| Formula | Space group | System | Method | Remark | Conduction band minimum below the vacuum level [eV] |
|---|---|---|---|---|---|
| Bi$_2$Sb$_2$Sc$_2$Te$_9$ | - | neutral antisite Sb on the Sc sublattice (SbSc) (site 1 of 2) in a sheet, calculated in a cell of 30 atoms | HSE06 | doubtful | 4.09 |
| vanadium titanium oxide V$_2$Ti$_2$O$_7$ | P$\bar{1}$, #2 | (0 1 0)-oriented surface, 5.0 Å thick film | r2SCAN+rVV10 | - | 4.11 |